Calculated properties

- ZrTi2Cu in P4/mmm: r²SCAN calculated density 6.052 g/cc, mean NN distance 2.764 Å, unit cell dimension a 3.037 Å, length of lattice vector c 7.455 Å, average distance from the Cu site to its 8 nearest neighbors 2.677 Å
- YHfNO2 in I212121: r²SCAN atomic volume 13 Å³/atom
- Mg2CdHg4S7 in R3m, +0.5% (0001) biaxial strain: optB86b-vdW calculated band gap 0.2 eV
- Pb5SnS4Se2 in P-3m1, +2.4% (11-20) biaxial strain: r²SCAN E(ε) − E(0) 9.593 meV per atom, mean in-plane normal stress in the tension-positive convention 2.273 GPa
- Ru2RhNiAl4 in Pmm2, -3% uniaxial strain along [100], other dimensions held: r2SCAN+SOC (remark: doubtful: the average over energy may be far from the value at the Fermi level itself, and can even change the other way) DOS within ~0.2 eV of EF 0.209 states/eV per atom
- Ti2MoAl5 in Pmmm: HSE06 θD from elastic constants 562.2 K
- BaAgGaSn2 in I-4m2: r²SCAN ρλ along the c-axis 47.04 10⁻¹⁶ Ω m²
- InGa2B2As5 in R3m: PET-MAD-S 1.6 (machine-learned potential) E_form 0.0 eV per atom